When Rh5Ni [Cmmm] is calculated with HSEsol, the calculated E_g is 0.0 eV. When Zr2TiAg3 [P4/mmm] (on the lattice of Zr2TiZn3) is calculated with HSE12s, the calculated E_g is 0.0 eV.